DFT results

With rev-vdW-DF2, we obtain for an ordered monolayer of the thiol C12H23F3S (R-SH → RS* + ½ H2, R = 12,12,12-trifluorododecyl) on unmodified RuAl (110) surface (3.99 molecules per nm², 1 per cell) (remark: this kind of calculation missed its lab check; r2SCAN+rVV10's magnetism here may be an artefact) a film thickness from the topmost atom of the uncoated substrate to the topmost atom of the monolayer, ignoring hydrogen of 14.3 Å.
With rev-vdW-DF2, we obtain for an ordered monolayer of the alcohol C4H10O (R-OH → RO* + H*, R = butyl, H* on a surface anion) on unmodified GaN (10-10) surface (3.04 molecules per nm², 1 per cell) (remark: this kind of calculation missed its lab check) a film thickness from the topmost atom of the uncoated substrate to the topmost atom of the monolayer, ignoring hydrogen of 3.6 Å.
With rev-vdW-DF2, we obtain for an ordered monolayer of the phosphonic acid C4H11O3P (R-PO(OH)2 → RPO3* + H2, R = butyl) on pristine Au(111) (3.43 molecules per nm², 1 per cell) (remark: this kind of calculation missed its lab check; without the herringbone reconstruction) a film thickness from the topmost atom of the uncoated substrate to the topmost atom of the monolayer, ignoring hydrogen of 4.9 Å.
With rev-vdW-DF2, we obtain for an ordered monolayer of the thiol C12H23F3S (R-SH → RS* + H*, R = 12,12,12-trifluorododecyl, H* on a surface anion) on unpassivated (10-10) face of wurtzite ZnO (2.98 molecules per nm², 1 per cell) (remark: this kind of calculation missed its lab check) a film thickness from the topmost atom of the uncoated substrate to the topmost atom of the monolayer, ignoring hydrogen of 11.2 Å.
Calculations on an ordered monolayer of the sulfonic acid C4H10O3S (R-SO3H → RSO3* + ½ H2, R = butyl) on pristine Al(111) (3.63 molecules per nm², 1 per cell) with rev-vdW-DF2 (remark: this kind of calculation missed its lab check) yield a film thickness from the topmost atom of the uncoated substrate to the topmost atom of the monolayer, ignoring hydrogen of 7.0 Å.
With rev-vdW-DF2, we obtain for an ordered monolayer of the carboxylic acid C19H38O2 (R-COOH → RCOO* + ½ H2, R = octadecyl) on pristine Pt(111) (5 molecules per nm², 1 per cell) (remark: this kind of calculation missed its lab check) a film thickness from the topmost atom of the uncoated substrate to the topmost atom of the monolayer, ignoring hydrogen of 22.2 Å.
With rev-vdW-DF2, we obtain for an ordered monolayer of the phosphonic acid C12H27O3P (R-PO(OH)2 → RPO3H* + ½ H2, R = dodecyl) on pristine Ru(10-10) (3.49 molecules per nm², 2 per cell) (remark: this kind of calculation missed its lab check) a film thickness from the topmost atom of the uncoated substrate to the topmost atom of the monolayer, ignoring hydrogen of 12.8 Å.
With rev-vdW-DF2, we obtain for an ordered monolayer of the thiol C12H23F3S (R-SH → RS* + ½ H2, R = 12,12,12-trifluorododecyl) on pristine Ag(111) (3.47 molecules per nm², 1 per cell) (remark: this kind of calculation missed its lab check; without the metal adatoms that real thiolates bind) a film thickness from the topmost atom of the uncoated substrate to the topmost atom of the monolayer, ignoring hydrogen of 12.5 Å.
With rev-vdW-DF2, we obtain for an ordered monolayer of the carboxylic acid C11H5F17O2 (R-COOH → RCOO* + ½ H2, R = 1H,1H,2H,2H-perfluorodecyl) on pristine Rh(111) (2.3 molecules per nm², 1 per cell) (remark: this kind of calculation missed its lab check) a film thickness from the topmost atom of the uncoated substrate to the topmost atom of the monolayer, ignoring hydrogen of 12.0 Å.
With rev-vdW-DF2, we obtain for an ordered monolayer of the phosphonic acid C12H11O3P (R-PO(OH)2 → RPO3H* + ½ H2, R = biphenyl-4-yl) on pristine Ir(111) (5.24 molecules per nm², 2 per cell) (remark: this kind of calculation missed its lab check) a film thickness from the topmost atom of the uncoated substrate to the topmost atom of the monolayer, ignoring hydrogen of 11.6 Å.
With rev-vdW-DF2, we obtain for an ordered monolayer of the amine C18H39N (R-NH2 → RNH2*, R = octadecyl) on bare rutile GeO$_2$(110) (2.8 molecules per nm², 1 per cell) (remark: this kind of calculation missed its lab check; sensitive to the slab's thickness) a film thickness from the topmost atom of the uncoated substrate to the topmost atom of the monolayer, ignoring hydrogen of 11.9 Å.
Calculations on an ordered monolayer of the phosphonic acid C7H9O3P (R-PO(OH)2 → RPO3H* + H*, R = benzyl, H* on a surface anion) on clean anatase TiO$_2$(101) surface (5.17 molecules per nm², 2 per cell) with rev-vdW-DF2 (remark: this kind of calculation missed its lab check; protons moved, so the layer isn't quite the equation's product) yield a film thickness from the topmost atom of the uncoated substrate to the topmost atom of the monolayer, ignoring hydrogen of 7.8 Å.